Calculated properties

1. excess fluorine atom in a-Ta₄N, avg. over cells, lowest-energy site occupancy 1/2, equilibrium with F₂ (ideal gas): PBEsol on rescaled r²SCAN geometries (remark: not checked against measurements; a most stable site has a host atom moved to another place, and a lower one may have been missed; a learned potential made the glass) log10 of the gas pressure in bar (25 °C) -91.8, log10 of the gas pressure in bar (100 °C) -71.7, log10 of the gas pressure in bar (400 °C) -36.1
2. amorphous indium zinc oxide with an atomic In:Zn ratio of 1:3, Zn atom (bonded to 4 O; 3.52 Å from the defect) (the lower in coupling of 2 such) at interstitial H (charge -1; as a hydroxyl; nearest metals Zn at 2.2 Å, Zn at 2.4 Å, Zn at 2.5 Å, Zn at 2.5 Å and Zn at 2.6 Å): r2SCAN (remark: such values missed their lab check; a learned potential made the glass; it may ionize in a larger cell; metals trap two of the electrons, and in HSE06 such forms are almost never as stable as charge +1) quadrupole coupling C_Q of ⁶⁷Zn -25.9 MHz, field-gradient asymmetry η 0.70
3. surface decomposition of AlI₂* to AlI* + I* on the Al termination of NiAl(100): optB88-vdW//rev-vdW-DF2 (remark: this method puts whole depositions too far uphill; an adsorbate has partly split) reaction energy (each species adsorbed separately) -0.54 eV
4. bcc-W Σ17(530)[001] STGB (solute: C), solute in interstitial positions, 3.42 per nm² of boundary area: r²SCAN + Landauer transport (remark: this method missed its lab check on pure metals' clean boundaries; the solute changed the boundary's structure; may not be converged) specific resistance added to the clean boundary's -0.27 fΩ m², specific resistance 1.27 fΩ m², mean electron reflection probability 51.7 %, Landauer conductance per area 0.4059 ×10¹⁵ S/m²
5. α-Al2O3 (R-3c), La on Al's site next to interstitial H, in its lowest form at each charge: HSE06 (remark: not checked against measurements) relaxation volume (charge -1, Fermi level at the valence band top) 23.6 Å³, relaxation volume (charge -1, Fermi level at the conduction band bottom) 15.3 Å³, slope of the formation energy with tensile biaxial strain in the (001) plane (charge -1, Fermi level at the valence band top) -949 meV/%, slope of the formation energy with tensile strain under uniaxial stress along [100] (charge -1, Fermi level at the valence band top, minimum over orientations) -416 meV/%, slope of the formation energy with tensile strain under uniaxial stress along [100] (charge -1, Fermi level at the valence band top, maximum over orientations) -261 meV/%
6. one Co adatom on H/Si(100)-(2×1) with H–Si–Si–H dimers: PBEsol (remark: the same calculation in r2SCAN+rVV10 missed its lab check on barriers; it lies within the top layers, so is no ordinary adatom; the saddle lies beneath the surface) hopping diffusion barrier in the easiest direction 1.246 eV
7. 4H-SiC (P63mc), Ga on Si's site next to Si on C's site, 4H polytype, charge 0, spin 1/2, on the hexagonal site of Si and the quasi-cubic site of C, about Cs symmetry, nucleus: C with 3 Si at 1.86 to 1.87 Å and 1 Ga at 1.96 Å, 3.21 Å from the atom with the most spin, mean of 2 alike: DD-PBE0 on HSE06 geometries isotropic ¹³C hyperfine coupling a 10.2 MHz, axial ¹³C hyperfine coupling b (A∥ = a + 2b) 7.70 MHz, net spin on the atom (in its Voronoi cell) 0.070 electrons
8. isolated Zn atom on TiN(111) precovered with 1 ML of NH at the next-layer N positions: r²SCAN+rVV10 (remark: an idealized termination) distance to the nearest H atom (at its lowest site) 2.59 Å, height above the clean surface's outermost atom (at its lowest site) 1.86 Å, Bader charge (at its lowest site) 0.03 e, magnitude of its Hirshfeld spin moment (at its lowest site) 0.00 μB
9. gaseous Cu(acac)(thf), name: (acetylacetonato)(tetrahydrofuran)copper: G0W0@ωB97X-D3(BJ)//ωB97X-D3(BJ) (remark: not checked against measurements) binding energy of occupied level 7 (counted from the highest, with levels of like energy grouped) 10.2 eV, binding energy of occupied level 8 (counted from the highest, with levels of like energy grouped) 11.0 eV, binding energy of occupied level 9 (counted from the highest, with levels of like energy grouped) 11.6 eV, binding energy of occupied level 10 (counted from the highest, with levels of like energy grouped) 12.3 eV, binding energy of occupied level 11 (counted from the highest, with levels of like energy grouped) 12.8 eV, binding energy of occupied level 12 (counted from the highest, with levels of like energy grouped) 12.9 eV
10. amorphous indium zinc oxide with an atomic In:Zn ratio of 1:5, In atom (bonded to 5 O at 2.10 to 2.19 Å), quenched structure 4, no defects: LAK on r²SCAN geometries (remark: such values missed their lab check, which had only other elements; a learned potential made the glass) quadrupole coupling C_Q of ¹¹⁵In 125 MHz
11. amorphous In-Ga-Zn-O (In:Ga:Zn = 5:1:6), Zn atom (bonded to 3 O; to 4 O without the defect; 1.52 Å from the defect) at an O vacancy (charge 0; the missing O was bonded to 4 Zn; nearest metals Zn at 1.5 Å, Zn at 1.6 Å, Zn at 1.7 Å, Zn at 2.9 Å and Zn at 3.2 Å): r2SCAN (remark: not checked against measurements; a learned potential made the glass; with the core hole its sign may differ) initial-state Zn 1s binding-energy shift (relative to its element's mean in the defect-free film) 0.62 eV, initial-state Zn 1s binding-energy shift (relative to the same atom without the defect) 0.69 eV
12. hydroxylated wurtzite ZnO(0001), with 5.6 bridging OH per nm², C atom (in C4H10In; bonded to 2 H, C and In; one of 2 alike) of the adsorbed product of the step O-H* + InEt3 → O-InEt2* + C2H6, coverage 0.92 per nm²: PBEsol ΔSCF on r²SCAN+rVV10 geometries (remark: its lab check passed, but had no case like this; the slab has an unscreened polarization field; the slab's own field lowers the top's lines by roughly 0.2 eV against the substrate's; the product may have lower forms) core-level C 1s binding energy (from the vacuum level of the adsorbate-free surface, calibrated to one measured line) 287.34 eV